[hybrid DFT (HSE06)] Ba2LaInTe5(010) slab (Cmc2_1), LaTe termination above Te, from the bulk band edges: ionization energy = 5.1 eV